DFT results

HSE06 ΔSCF on r²SCAN+rVV10 geometries run on a-Al2O3 with OH coverage of 7.2 nm⁻², surface Al atom (bonded to 4 O; 3.0 Å below the adsorbate-free surface's top heavy atom) beside reacted Mo(NtBu)2(NMe2)2 (turned into C12H31MoN4 (with H from the slab, on O)), surface concentration Γ = 0.45 nm⁻² (remark: its lab check passed, but had no case like this; one small patch, and a learned potential made the glass; the surface is metastable, as it has a lower form; its calibration, in a metal, may not carry over; other products may be lower) finished: Al 2p3/2 BE (vs. E_vac of the adsorbate-free surface, one-point calibration to experiment) = 79.31 eV
PBEsol ΔSCF on r²SCAN+rVV10 geometries run on clean AlN(10-10), surface Al atom (bonded to 3 N, and to I of the adsorbate; level with the adsorbate-free surface's top heavy atom) beside reacted SiH2I2 (split into H2ISi (on Al and N) and I (on Al)), surface concentration Γ = 1.08 nm⁻² (remark: its lab check passed, but had no case like this; its calibration, in a metal, may not carry over; other products may be lower) finished: Al 2p3/2 BE (vs. E_vac of the adsorbate-free surface, one-point calibration to experiment) = 78.60 eV